InCrSnCl6 (space group P312) by r2SCAN+U+rVV10 shifted to the HSE06 gap → refractive index for 589 nm light polarised normal to the c axis 2.39, c-axis refractive index at 589 nm 2.37
Ra3PbS4 (space group Pmmm, No. 47) by r2SCAN shifted to the HSE06 gap+SOC → index of refraction along a at a wavelength of 589 nm 2.67, refractive index along the b axis at 589 nm 3.03, c-axis refractive index at 589 nm 2.59
ScNbIr2Bi2 (space group Pmn2_1, No. 31) by r2SCAN shifted to the HSE06 gap+SOC → index of refraction along a at a wavelength of 589 nm 5.38, refractive index along the b axis at 589 nm 5.32, c-axis refractive index at 589 nm 5.39
RaSrPb2O6 (space group Pmc2_1, No. 26) by r2SCAN shifted to the HSE06 gap → index of refraction along a at a wavelength of 589 nm 2.42, refractive index along the b axis at 589 nm 2.52, c-axis refractive index at 589 nm 2.49
Cs3KCu2P2 (space group Pm, No. 6) by r2SCAN+rVV10 shifted to the HSE06 gap → refractive index at 589 nm in a direction 27° from the a axis 2.59, n(589 nm) at 47° from c 2.94, refractive index along the b axis at 589 nm 3.37
Rb3LiCo2Br8 (space group P-3m1) by r2SCAN+U+rVV10 shifted to the HSE06 gap → refractive index for 589 nm light polarised normal to the c axis 1.75, c-axis refractive index at 589 nm 1.78
Li4(OH)3Cl (space group P21/m) by r2SCAN shifted to the HSE06 gap → refractive index along the b axis at 589 nm 1.50, refractive index at 589 nm in a direction 41° from the a axis 1.50, n(589 nm) at 37° from c 1.51
Bi2O3 (space group Fdd2, No. 43) by r2SCAN shifted to the HSE06 gap+SOC → index of refraction along a at a wavelength of 589 nm 2.73, refractive index along the b axis at 589 nm 2.85, c-axis refractive index at 589 nm 2.57; vs experiment: Bi2O3 (monoclinic, P21/c): refractive index 2.45 (at 589 nm, only one index listed)
AcSCl (space group P2_1/c, No. 14) by r2SCAN+rVV10 shifted to the HSE06 gap → refractive index at 589 nm normal to the bc plane 2.03, c-axis refractive index at 589 nm 2.11, refractive index along the b axis at 589 nm 2.12
C16H12 (space group P2_1/c, No. 14) by r2SCAN+rVV10 shifted to the HSE06 gap → n(589 nm) at 5° from c 1.73, refractive index along the b axis at 589 nm 1.82, RI at 589 nm (almost normal to the bc plane) 2.54
Cu2C4N2H4SI2 (space group P-1, No. 2) by r2SCAN+rVV10 shifted to the HSE06 gap → n(589 nm) at 33° from c 2.29, 589 nm refractive index along an indicatrix axis inclined at 47° to b 2.56, refractive index at 589 nm in a direction 28° from the a axis 3.02
K5HBr4 (space group I4/mmm, No. 139) by r2SCAN+rVV10 shifted to the HSE06 gap → refractive index for 589 nm light polarised normal to the c axis 1.64, c-axis refractive index at 589 nm 1.63
CsIn2Sn2Cl7 (space group Imm2, No. 44) by r2SCAN+rVV10 shifted to the HSE06 gap → index of refraction along a at a wavelength of 589 nm 2.48, refractive index along the b axis at 589 nm 2.44, c-axis refractive index at 589 nm 2.42
BaAg2SnSe4 (space group Ama2, No. 40) by r2SCAN+rVV10 shifted to the HSE06 gap → index of refraction along a at a wavelength of 589 nm 3.14, refractive index along the b axis at 589 nm 2.80, c-axis refractive index at 589 nm 3.31
K2TlTaTe4 (space group I-4, No. 82) by r2SCAN+rVV10 shifted to the HSE06 gap → refractive index for 589 nm light polarised normal to the c axis 3.67, c-axis refractive index at 589 nm 2.88
Sr2Fe(CO3)F5 (space group P2_1/c, No. 14) by r2SCAN+U shifted to the HSE06 gap → refractive index along the b axis at 589 nm 1.53, n(589 nm) at 37° from c 1.60, refractive index at 589 nm in a direction 53° from the a axis 1.64
KTlSe (space group P21/m) by r2SCAN+rVV10 shifted to the HSE06 gap → n(589 nm) at 40° from c 2.69, refractive index along the b axis at 589 nm 2.82, refractive index at 589 nm in a direction 16° from the a axis 2.92
K2CdCr2O8·2H2O (space group P-1, No. 2) by r2SCAN shifted to the HSE06 gap → n(589 nm) at 14° from c 1.90, refractive index at 589 nm in a direction 18° from the a axis 1.91, n(589 nm, E nearly ⊥ ac) 1.93
BaZnIrO5 (space group C2/c) by r2SCAN shifted to the HSE06 gap → refractive index at 589 nm normal to the bc plane 3.42, refractive index along the b axis at 589 nm 3.75, c-axis refractive index at 589 nm 5.08
Cr2UVO8 (space group Cmmm, No. 65) by r2SCAN+U shifted to the HSE06 gap → index of refraction along a at a wavelength of 589 nm 2.92, refractive index along the b axis at 589 nm 2.49, c-axis refractive index at 589 nm 2.70
perovskite MnVO3 (space group Pnma, No. 62) by r2SCAN+U shifted to the HSE06 gap → index of refraction along a at a wavelength of 589 nm 3.16, refractive index along the b axis at 589 nm 2.76, c-axis refractive index at 589 nm 2.92
CdCr2SnO6 (space group R3, No. 146) by r2SCAN+U shifted to the HSE06 gap → refractive index for 589 nm light polarised normal to the c axis 2.20, c-axis refractive index at 589 nm 2.16
RbPrSe2 (space group R-3m, No. 166) by r2SCAN+rVV10 shifted to the HSE06 gap → refractive index for 589 nm light polarised normal to the c axis 2.48, c-axis refractive index at 589 nm 2.31
MgZnV2O6 (space group Cm) by r2SCAN+U shifted to the HSE06 gap → refractive index along the b axis at 589 nm 1.87, n(589 nm) at 32° from c 1.91, refractive index at 589 nm in a direction 44° from the a axis 2.03
K5AgO2S (space group P4/mmm, No. 123) by r2SCAN+rVV10 shifted to the HSE06 gap → refractive index for 589 nm light polarised normal to the c axis 1.77, c-axis refractive index at 589 nm 1.86
LaCrO4 (space group I4_1/amd, No. 141) by r2SCAN+U shifted to the HSE06 gap → refractive index for 589 nm light polarised normal to the c axis 2.05, c-axis refractive index at 589 nm 2.18
Bi3SbSe6 (space group P2_1/m, No. 11) by r2SCAN shifted to the HSE06 gap+SOC → c-axis refractive index at 589 nm 4.62, refractive index along the b axis at 589 nm 4.94, refractive index at 589 nm normal to the bc plane 5.21
MgAmSi2O6 (space group C2/c, No. 15) by r2SCAN shifted to the HSE06 gap → n(589 nm) at 27° from c 1.85, refractive index along the b axis at 589 nm 1.85, refractive index at 589 nm in a direction 42° from the a axis 1.88
Sn21O6(OH)14Cl16 (space group R32, No. 155) by r2SCAN shifted to the HSE06 gap → refractive index for 589 nm light polarised normal to the c axis 2.15, c-axis refractive index at 589 nm 2.29
AgBiMnCl6 (space group P-31c, No. 163) by r2SCAN+U+rVV10 shifted to the HSE06 gap → refractive index for 589 nm light polarised normal to the c axis 2.11, c-axis refractive index at 589 nm 2.05
népouite (Ni3Si2O5(OH)4) (space group P31m, No. 157) by r2SCAN+U+rVV10 shifted to the HSE06 gap → refractive index for 589 nm light polarised normal to the c axis 1.68, c-axis refractive index at 589 nm 1.69
ludwigite Ni5SnO4(BO3)2 by r2SCAN+U shifted to the HSE06 gap → index of refraction along a at a wavelength of 589 nm 2.00, refractive index along the b axis at 589 nm 1.95, c-axis refractive index at 589 nm 1.96